{"compound": "Cd6S3Se2Te", "space_group": "Cm", "system": "-0.5% uniaxial strain along [100]", "method": "PET-OMat-S (machine-learned potential)", "elastic strain energy [meV/atom]": 0.113, "uniaxial normal stress (compression negative) [GPa]": -0.238}
{"compound": "Hf2TiS3Se3", "space_group": "Cm", "system": "-1.5% biaxial strain in the (001) plane", "method": "PET-MAD-S 1.6+D3(BJ) (machine-learned potential)", "elastic strain energy [meV/atom]": 5.065, "mean in-plane stress σ_∥ (positive = tensile) [GPa]": -2.389}
{"compound": "SnGe2SeTe2", "space_group": "P3m1", "system": "+3.6% shear strain between [0001] and [1-100]", "method": "PET-OMat-S (machine-learned potential)", "elastic strain energy [meV/atom]": 2.368, "τ [GPa]": 0.715}
{"compound": "ZrNb7", "space_group": "P2/m", "system": "-2.25% biaxial strain in the (100) plane", "method": "GFN1-xTB (tight binding)", "remark": "doubtful: the cell isn't fully relaxed", "elastic strain energy [meV/atom]": 11.29, "mean in-plane stress σ_∥ (positive = tensile) [GPa]": -3.223}
{"compound": "Nb3TiO8", "space_group": "Cmmm", "system": "-3% uniaxial strain along [010]", "method": "MACE-MPA-0 (machine-learned potential)", "elastic strain energy [meV/atom]": 11.28, "uniaxial normal stress (compression negative) [GPa]": -9.997}
{"compound": "SrCd2As2", "space_group": "P-3m1", "system": "+1% uniaxial strain along [1-100]", "method": "optB88-vdW", "elastic strain energy [meV/atom]": 0.669, "uniaxial normal stress (compression negative) [GPa]": 0.793}
{"compound": "trigonal Te", "space_group": "P3221", "system": "-4.5% uniaxial strain along [1-100], other dimensions held", "method": "PET-OMat-S+D3(BJ) (machine-learned potential)", "elastic strain energy [meV/atom]": 9.961, "uniaxial normal stress (compression negative) [GPa]": -2.255}
{"compound": "Si2CGe", "space_group": "P3m1", "system": "+0.75% uniaxial strain along [1-100]", "method": "CHGNet 0.3.0 (machine-learned potential)", "elastic strain energy [meV/atom]": 0.151, "uniaxial normal stress (compression negative) [GPa]": 0.571}